Computed values

With GW (G0W0@r2SCAN), we obtain for S2Sb (C2/m, no. 12) a calculated smallest direct gap of 1.434 eV. With HSE, we obtain for KAuCdS2 (P2/c) a calculated smallest direct gap of 3.450 eV and a hole mass (harmonic mean over directions) of 0.921 m_e. With HSE, we obtain for the (001) surface of PBr5 (Pbcm) (8.4 Å film) a calculated smallest direct gap of 2.585 eV. With DFT-LDA, we obtain for Hg4PbSe5 (Imm2, no. 44) a calculated smallest direct gap of 0.754 eV.